Simulation summary

When La<sub>3</sub>Cu<sub>2</sub>Sn<sub>2</sub> in No. 71 is calculated with r2SCAN, the average Bader volume of La is 26.0 Å^3, the average Bader volume of Cu is 21.3 Å^3 and the average Bader volume of Sn is 36.4 Å^3. When Sr2Pt3AuGe4 in P-4m2 is calculated with r2SCAN, the average Bader volume of Sr is 17.8 Å^3, the average Bader volume of Pt is 24.7 Å^3, the average Bader volume of Au is 23.1 Å^3 and the average Bader volume of Ge is 17.0 Å^3.